We ran DFT (LDA) on Sc2CN (R-3m) and found that its density of states within about 0.2 eV of the Fermi level is 0.495 states/eV per atom, its mean Fermi velocity is 4.293 10⁵ m/s, its shear modulus (Hill average) is 105.1 GPa, its Young's modulus (Hill average) is 267.6 GPa, its elastic constant C11 is 325.0 GPa and its elastic constant C12 is 144.5 GPa.